F2OPt, substitutional chlorine impurity at the fluorine site (Cl_F) (2-fold site) in a sheet, 1/16 substitution
functional: SOGGA
remark: doubtful
electron affinity χ: 7.48 eV

InSbSe3 in P3m1, #156, two-dimensional crystal, number of layers: 2
functional: DFT-LDA
remark: doubtful
electron affinity χ: 4.53 eV

MgPbSe3Sn in P3m1, #156, (11-20) surface plane, film 6.2 angstroms in thickness
functional: GGA-PBEsol
electron affinity χ: 4.17 eV

CsClF6 in R-3, (11-20) surface, 7.9 Å film
functional: HSE06 hybrid DFT
electron affinity χ: 3.45 eV

strontium zirconium selenide in Pnma, #62, (0 1 0) surface plane, film 3.9 angstroms in thickness
functional: HISS
electron affinity χ: 4.19 eV

ClSbSe in P2_1/m, #11, two-dimensional crystal, number of layers: 1
functional: HSE06+D3(BJ)
electron affinity χ: 4.75 eV

Ag2S3 in Fdd2, #43, (1 0 0) surface plane, film 12.0 angstroms in thickness
functional: r²SCAN+D4
electron affinity χ: 4.40 eV

barium tellurate in P2_1/c, #14, (0 0 1) surface plane, film 6.8 angstroms in thickness
functional: PBEsol+D3(BJ)
electron affinity χ: 2.73 eV

Al3B5N5P3 in Cm, #8, two-dimensional crystal, number of layers: 1
functional: HSE06+D3(BJ)
remark: doubtful
electron affinity χ: 3.68 eV

BiSbTe3 in R3m, #160, two-dimensional crystal, number of layers: 2
functional: HSE06 hybrid DFT
remark: doubtful
electron affinity χ: 4.30 eV

Al3AsInSb3 in Cm, #8, (0 1 0) surface plane, film 4.3 angstroms in thickness
functional: HSE06 hybrid DFT
electron affinity χ: 3.50 eV

C4Hf2SiTi in P3m1, #156, (11-20) surface plane, film 5.1 angstroms in thickness
functional: r²SCAN+D3(BJ)+SOC
electron affinity χ: 2.60 eV

MnO6PbTe in P312, #149, (11-20) surface plane, film 10.2 angstroms in thickness
functional: WC
remark: not the ground state
electron affinity χ: 5.36 eV

MgHg2ZnTe4 in R3m, (11-20) surface, 9.0 Å film
functional: r2SCAN meta-GGA
electron affinity χ: 3.92 eV

Ruddlesden-Popper strontium orthotitanate, (1 0 0) surface plane, film 7.7 angstroms in thickness
functional: HISS
electron affinity χ: 0.98 eV

Ge2Si in C2, #5, (1 0 0) surface plane, 8.3 Å layer with hydrogen surface passivation
functional: HISS
electron affinity χ: 3.04 eV